## Cs₂MnF₄ (cesium tetrafluoromanganate(II)) in I4/mmm
LDA results
remark: doubtful: it includes the strain energy of another functional's geometry
formation energy per atom: -2.78 eV/atom

## PdAu in Fd-3m
GGA-PBEsol results
formation energy per atom: -0.06 eV/atom

## RhSbS in Pmn2₁
r²SCAN results
formation energy per atom: -0.66 eV/atom

## CaMgTl₂Al in I4̄m2
WC results
remark: doubtful: it includes the strain energy of another functional's geometry
formation energy per atom: -0.17 eV/atom

## Mg4SSe2Te in I-42m
optB88-vdW results
remark: doubtful: it includes the strain energy of another functional's geometry
formation energy per atom: -1.32 eV/atom

## TaIrCoZn in F4̄3m
PET-OMat-S (machine-learned potential) results
formation energy per atom: -0.38 eV/atom

## NbMoS₄ in P2/m
r2SCAN+D3(BJ) results
formation energy per atom: -0.99 eV/atom

## Ru₂AgNiAl₄ in P4mm
r²SCAN results
formation energy per atom: -0.57 eV/atom